First-principles data

[LDA (VWN)] hexagonal Gd2O3 (P-3m1), -0.5% biaxial strain in the (0001) plane: magnetic moment per atom = 2.80 μB/atom
[GGA-PBEsol] RuMn2Pd (P4/mmm): magnetic moment per atom = 0.00 μB/atom
[WC] FePdNi (Imm2): magnetic moment per atom = 1.24 μB/atom
[GGA-PBE] Sc2MnFeO6 (R3): magnetic moment per atom = 0.10 μB/atom
[revPBE] Ru2Co3AgAl6 (P-3m1): magnetic moment per atom = 0.09 μB/atom
[r2SCAN meta-GGA] WVS2Te2, two-dimensional (2D) nanosheet, -1.5% biaxial strain in its plane: magnetic moment per atom = 0.13 μB/atom
[r2SCAN meta-GGA] Mg2CrMnF10 (P21/c): magnetic moment per atom = 0.50 μB/atom
[PBE+U] Mg2MnOsO6 (P21/c): magnetic moment per atom = 0.00 μB/atom
[PBE+D3(BJ)] HfVS4 (C2/m), spins alternating (110) planes: magnetic moment per atom = 0.00 μB/atom
[GGA-PBE] LiMn2S4 (Fd-3m), -2.25% uniaxial strain along [110], other dimensions held: magnetic moment per atom = 0.72 μB/atom
[rev-vdW-DF2] TiSiCSn (R3m): magnetic moment per atom = 0.03 μB/atom
[PBE+D3(BJ)] VSnS3Se (P3m1): magnetic moment per atom = 0.18 μB/atom
[GGA-PBE] EuZn2PAs (P3m1), +2.4% shear strain between [11-20] and [1-100]: magnetic moment per atom = 1.39 μB/atom
[PBEsol+U] NiBi2SiO6 (R3) (remark: doubtful): magnetic moment per atom = 0.20 μB/atom
[GGA-PBE] L12 Ni3Fe (Pm-3m): magnetic moment per atom = 1.18 μB/atom [experiment: saturation moment per atom = 1.22 μB (single crystal, 300 K, atomically ordered, volume magnetization)]
[GGA-PBE] MoCoGe (P-62m): magnetic moment per atom = 0.44 μB/atom